First-principles data

ZrVN₂ [R3̄m]
functional: r²SCAN+rVV10
calculated band gap: 0.0 eV

ZrTi₂Nb₂N₅ [R3m], -1.2% uniaxial strain along [0001]
functional: DFT (PBEsol)
calculated band gap: 0.0 eV

ordered ZnS₀.₂₅Se₀.₅Te₀.₂₅ [P3m1], +0.8% biaxial strain in the (0001) plane
functional: GW (G0W0@PBE)
calculated band gap: 1.2 eV

cubic perovskite CaTiO₃
functional: DFT (PBE)
calculated band gap: 1.9 eV
measured: CaTiO3 (Pnma): band gap 3.4 eV